We ran WC on ordered NiGe₀.₅Si₀.₅ (P2₁/m, monoclinic) (biaxial ε_∥ = +2%, (001) plane) and found that its DOS within ~0.2 eV of E_F is 0.267 states/eV per atom, its energy relative to the unstrained structure is 8.319 meV/atom and its mean in-plane normal stress in the tension-positive convention is 5.054 GPa.